Formula  Space group  Method  E_f [eV atom⁻¹]
orthorhombic Hf2Zr5NbN8  Immm  r2SCAN  -1.8